Calculations on a H interstitial defect paired with a N interstitial defect in Si (lowest-energy structure taken separately for each charge) with r²SCAN yield a relaxation volume of the defect with charge 0 of 14.0 Å^3, a lower bound over defect orientations of the formation energy change per unit tensile biaxial strain in the (001) plane, defect charge 0 of -110 meV/%, a (dE_f/dε_∥)_max over orientations, (001) biaxial strain, tension positive, q = 0 of -105 meV/%, a rate of change of the formation energy with uniaxial-stress tensile strain along [110], q = 0, lowest value over orientations of -114 meV/% and a rate of change of the formation energy with uniaxial-stress tensile strain along [110], q = 0, highest value over orientations of 11 meV/%.

With DD-r2SCAN, we obtain for Hf-site Mo in monoclinic HfO₂ (lowest-energy structure taken separately for each charge) (remark: not checked against measurements) a relaxation volume of the defect with charge -1, electron chemical potential at the VBM of 4.0 Å^3 and a relaxation volume for q = -1, E_F at the CBM of 2.7 Å^3.

Calculations on C-site B paired with C-site N in 3C-CSi (F4̄3m, no. 216) (lowest-energy structure taken separately for each charge) with DD-r2SCAN (remark: not checked against measurements) yield a relaxation volume of the defect with charge 0 of 2.2 Å^3, a lower bound over defect orientations of the formation energy change per unit tensile biaxial strain in the (001) plane, defect charge 0 of -47 meV/%, a (dE_f/dε_∥)_max over orientations, (001) biaxial strain, tension positive, q = 0 of -38 meV/%, a rate of change of the formation energy with uniaxial-stress tensile strain along [110], q = 0, lowest value over orientations of -26 meV/% and a rate of change of the formation energy with uniaxial-stress tensile strain along [110], q = 0, highest value over orientations of -19 meV/%.